First-principles data

Crystal	Space group	System	Theory	Result
monoclinic Sc$_2$GeO$_5$	C2/c	-	DD-r2SCANH with spin-orbit coupling	energy by which the lowest direct gap exceeds the band gap with the DD-r2SCANH functional 0.00 eV
Zr7Te	Fm-3m	-	r2SCAN	magnetization M 0.00 μB per atom
orthorhombic Y$_2$MnSbO$_7$	Imma	-	r2SCAN	volumetric mass density 5.80 g cm⁻³; signed distance to the hull of all other phases (positive above) 23 meV atom⁻¹; atomization energy per atom 5.89 eV atom⁻¹
Li2CuF4	Pc	-	r2SCAN	magnetization M 0.00 μB per atom
rhombohedral Ca$_2$Al$_7$	R$\bar{3}$m	-	r2SCAN	volume per atom 20.1 Å³ per atom
rhombohedral CoThCl	R$\bar{3}$m	-	r2SCAN+rVV10	magnetization M 0.00 μB per atom
LaNi2P2	I4/mmm	(001) surface, no spin	r2SCAN	surface formation energy 1.21 J/m^2
Ag2Ga2Se3S	C2	-	HSE06	ΔH$_f$ -0.59 eV atom⁻¹
ThSi2-type YSi$_2$	-	fluorine interstitial	r2SCAN	E$_{bind}$ (single F interstitial) 3.03 eV; volume change on inserting one F atom 11.6 Å³; change in total cell magnetisation on addition of one fluorine atom 0.00 Bohr magnetons
In5Bi3	I4/mcm	-	r2SCAN+rVV10	shear modulus of elasticity 8 GPa; E 22 GPa
MgMnO3	R-3	-	HSE06	theoretical minimum direct band gap 4.26 eV
monoclinic Na$_2$VO$_3$	C2/m	-	r2SCAN+rVV10	volume per atom 10.6 Å³ per atom